{"formula": "pristine monoclinic HfO2(-111)", "case": "one impact of a neutral 25 eV Ar atom, incident along the normal, aimed at a point 0.1 Å from the highest Hf atom, on a line that passes 1.69 Å from O at the top and 0.10 Å from Hf 0.9 Å below the top, slab at 0 K", "xc": "RPBE molecular dynamics", "remark": "not checked against measurements; one trajectory, not a mean", "number of the slab's bonds left broken": 0.00}
{"formula": "bare Pt(111)", "case": "one impact of a neutral 6.8 eV Xe atom, incident at 30° from the normal, on a line that passes 1.38 Å from Pt at the top and 1.12 Å from Pt at the top, slab at 0 K", "xc": "r2SCAN molecular dynamics", "remark": "not checked against measurements; one trajectory, not a mean", "number of the slab's bonds left broken": 0.00}
{"formula": "amorphous SiO2 with 1.4 free OH groups per nm²", "case": "one impact of a neutral 50 eV Ar atom, incident at 75° from the normal, on a line that passes 1.57 Å from O 0.6 Å below the top and 1.87 Å from O 0.4 Å below the top, slab at 0 K", "xc": "r2SCAN molecular dynamics", "remark": "not checked against measurements; one trajectory, not a mean; a learned potential made the glass", "number of the slab's bonds left broken": 0.00}
{"formula": "clean (100) surface of tungsten", "case": "one impact of a neutral 15 eV He atom, incident along the normal, on a line that passes 1.45 Å from W at the top and 1.70 Å from W at the top, slab at 0 K", "xc": "r2SCAN molecular dynamics", "remark": "not checked against measurements; one trajectory, not a mean", "number of the slab's bonds left broken": 0.00}
{"formula": "(0001) plane of graphite", "case": "one impact of a neutral 14 eV Ar atom, incident at 60° from the normal, on a line that passes 1.62 Å from C at the top and 0.99 Å from C at the top, slab at 0 K", "xc": "r2SCAN molecular dynamics", "remark": "not checked against measurements; one trajectory, not a mean", "number of the slab's bonds left broken": 0.00}
{"formula": "clean (0001) surface of ruthenium", "case": "one impact of a neutral 25 eV H atom, incident along the normal, aimed at a point 0.1 Å from the highest Ru atom, on a line that passes 0.10 Å from Ru at the top and 1.48 Å from Ru 2.0 Å below the top, slab at 0 K", "xc": "r2SCAN molecular dynamics", "remark": "not checked against measurements; the pseudopotentials make the closest collision's repulsion too high; one trajectory, not a mean; leaves out the loss to the electrons, which may be larger", "number of the slab's bonds left broken": 0.00}
{"formula": "(100) face of Si0.5Ge0.5 with a dimer reconstruction of 2×1 periodicity and one chemisorbed chlorine per dimer atom", "case": "one impact of a neutral 25 eV Ar atom, incident along the normal, on a line that passes 0.53 Å from Cl 2.0 Å above the top and 1.22 Å from Ge at the top, slab at 0 K", "xc": "r2SCAN molecular dynamics", "remark": "not checked against measurements; one trajectory, not a mean", "number of the slab's bonds left broken (between the atoms that remain, after relaxing)": 4, "number of new bonds in the slab (between the atoms that remain, after relaxing)": 9}
{"formula": "clean (111) surface of copper", "case": "one impact of a neutral 25 eV Cl atom, incident along the normal, on a line that passes 0.71 Å from Cu at the top and 1.90 Å from Cu at the top, slab at 0 K", "xc": "r2SCAN molecular dynamics", "remark": "not checked against measurements; an atom too slow to escape was removed all the same; one trajectory, not a mean", "number of the slab's bonds left broken": 0.00}
{"formula": "clean Si(100) surface with the p(2×2) buckled-dimer reconstruction", "case": "one impact of a neutral 5 eV H atom, incident along the normal, on a line that passes 1.79 Å from Si at the top and 0.84 Å from Si 1.4 Å below the top, slab at 0 K", "xc": "r2SCAN molecular dynamics", "remark": "not checked against measurements; the slab is thin for this impact; one trajectory, not a mean", "number of the slab's bonds left broken": 0.00}
{"formula": "bare Mo(110)", "case": "one impact of a neutral 25 eV Ar atom, incident along the normal, aimed at a point 0.1 Å from the middle of the widest gap between the top atoms, on a line that passes 1.56 Å from Mo at the top and 1.72 Å from Mo at the top, slab at 0 K", "xc": "r2SCAN molecular dynamics", "remark": "not checked against measurements; one trajectory, not a mean", "number of the slab's bonds left broken": 0.00}
{"formula": "1L-MoS2", "case": "one impact of a neutral 15 eV Ar atom, incident along the normal, on a line that passes 1.44 Å from S at the top and 1.89 Å from S at the top, slab at 0 K", "xc": "PBEsol molecular dynamics", "remark": "not checked against measurements; one trajectory, not a mean", "number of the slab's bonds left broken": 0.00}
{"formula": "rearranged form of amorphous Si3N4 with NH2 and NH", "case": "one impact of a neutral 25 eV Ar atom, incident along the normal, on a line that passes 1.32 Å from N 3.1 Å below the top and 1.86 Å from N 2.8 Å below the top, slab at 0 K", "xc": "r2SCAN molecular dynamics", "remark": "not checked against measurements; one trajectory, not a mean; a learned potential made the glass", "number of the slab's bonds left broken": 0.00}